α-cristobalite SiO2(101) with 4.9 single silanols per nm², reaction O-H* + Si(nPr)Cl3 → O-Si(nPr)Cl2* + HCl (first ligand exchange), 1.63 nm² cell; RPBE//r2SCAN+rVV10 (remark: r2SCAN+rVV10 missed its lab check on barriers; a higher saddle may lie on the way); surface reaction barrier from the adsorbed reactant, E_act: 1.06 eV; ΔETS with reactants at infinite separation as reference: 1.32 eV; reverse activation energy from the adsorbed products: 1.37 eV; overall energy barrier including desorption (largest rise from any state to a later one): 1.32 eV